HISS gives a Si dangling bond (backed by two Si and one O) near the interface of HfO2/SiO2 on Si(001) (0.5 Å into the Si from interface 4, the lower (001) face of Si against SiO2, total charge 0, reaction: Si-H + NH3 → Si-NH2 + H2) (remark: one path at one site in one model; the products have a lower arrangement; not checked against measurements) a final-state energy relative to the isolated neutral passivated site and gas-phase NH3 of 0.27 eV.

HISS gives a Si dangling bond with two Ge back bonds and one O back bond near the interface between a HfO2/SiO2 stack and Si0.75Ge0.25(001) strained to the Si lattice constant (0.4 Å into the Si0.75Ge0.25 from interface 4, the lower (001) face of Si0.75Ge0.25 against SiO2, total charge 0, reaction: Si-H + NH3 → Si-NH2 + H2) (remark: one path at one site in one model; the products have a lower arrangement; not checked against measurements) a final-state energy relative to the isolated neutral passivated site and gas-phase NH3 of 0.02 eV.

HISS gives an O_3≡Si• defect near the interface of SiO2 on the polar faces of 4H-SiC (4.6 Å into the amorphous SiO2 from interface 1, the Si face, (0001), of 4H-SiC against SiO2, total charge 0, reaction: Si-H + NH3 → Si-NH2 + H2) (remark: one path at one site in one model; an end point may not be fully relaxed; not checked against measurements) a final-state energy relative to the isolated neutral passivated site and gas-phase NH3 of -0.32 eV.